DFT results

V$_5$Cr$_4$Ni(101) surface (space group P4/mmm, no. 123), film thickness 11.3 Å / DFT (r2SCAN) / DOS near E$_F$ (about ±0.2 eV) 1.004 states/eV per atom
Hf$_2$Fe$_3$Sn (space group P6$_3$/mmc, no. 194), neutral vacancy on the Hf sublattice (V$_{Hf}$), supercell of 36 atoms / PBEsol+DMFT / max. long-lived d moment (PM state) 1.287 μB / max. instantaneous d moment 2.131 μB